## amorphous oxide of Ga and Zn in the atomic ratio 2:1, Ga atom (neighbours O at 1.81, 1.82, 1.85 and 1.91 Å; nearest metal Zn at 3.08 Å; 3.66 Å from the defect) at an O vacancy (charge +1; the missing O was bonded to 1 Ga and 2 Zn; nearest metals Zn at 1.5 Å, Ga at 2.0 Å, Zn at 2.8 Å, Ga at 3.0 Å and Zn at 3.1 Å)
HSE06 on r²SCAN geometries results
remark: a learned potential made the glass; this form is never the stable one in HSE06
spin-up minus spin-down s-electron count in the atomic PAW sphere: 0.002 electrons
α minus β p-electron population in the atom's PAW sphere: 0.002 electrons
d-orbital spin population in the atom's PAW sphere: 0.001 electrons